DFT results

O vacancy near the amorphous La2O3/amorphous HfO2 interface, 0.5 Å into the a-HfO2 from interface 1 | HSE (remark: one site in one model; shallow levels aren't counted; a lower structure may be missing) | stable defect charge at E_F − E_V = 0, with E_V that of a-La2O3 2 e | equilibrium charge state at E_F = E_C in a-La2O3 -2 e
O vacancy near the amorphous La2O3/amorphous SiO2 interface, 1.6 Å into the a-SiO2 from interface 1 | HSE (remark: one site in one model; shallow levels aren't counted; the defect moves or rebonds away from this site) | stable defect charge at E_F − E_V = 0, with E_V that of a-La2O3 2 e | equilibrium charge state at E_F = E_C in a-La2O3 0.00 e